{"compound": "monoclinic PtSe₂O₅", "space_group": "C2/c, #15", "method": "LDA", "remark": "doubtful", "harmonic average of the effective mass of holes over crystal directions [mₑ]": 1.084}